Computed values

Formula	Symmetry	System	Method	Theoretical band gap [eV]
Al₆O	R3̄m	-	PBE	0.00
ordered Bi₂PTe₂.₅Se₀.₅	P3m1	+1% isotropic strain within the (101̄0) plane	PBEsol	0.00